Simulation summary

Within DD-PBE0 on HSE06 geometries, a defect pair of a sulfur-on-oxygen substitution and an aluminum-on-hafnium substitution in m-HfO2 (charge 0, spin 1/2, on the O site with 3 Hf at a mean 2.08 Å, about C1 symmetry, nucleus: Hf with 6 O at 2.04 to 2.24 Å and 1 S at 2.71 Å, 2.71 Å from the atom with the most spin) (remark: this charge is never the stable one; the isotropic part lacks core polarization) is found to have an isotropic hyperfine coupling constant of ¹⁷⁷Hf of 38.1 MHz and a dipolar ¹⁷⁷Hf hyperfine coupling constant T (A∥ = a_iso + 2T) of 7.80 MHz.

A defect pair of hydrogen at an interstitial site and a titanium-on-hafnium substitution in HfZrO4 (hafnium zirconium oxide) (space group Pc) (polar orthorhombic phase, Hf and Zr in alternate (001) planes, charge -2, spin 1/2, about C1 symmetry, nucleus: Hf with 1 H at 1.98 Å and 7 O at 2.06 to 2.49 Å, 3.61 Å from the atom with the most spin) was studied in r2SCAN on HSE06 geometries (remark: hardly checked against measurements for such a metal; the isotropic part lacks core polarization), where its isotropic hyperfine coupling constant of ¹⁷⁷Hf equals 0.40 MHz and its dipolar ¹⁷⁷Hf hyperfine coupling constant T (A∥ = a_iso + 2T) equals 0.09 MHz.